r²SCAN predicts that Be2Cs2BrCl5 in Cm has a low-frequency dielectric constant of 5.3.
r²SCAN predicts that PbCa2SrTe4 in P2/m has a low-frequency dielectric constant of 20.1.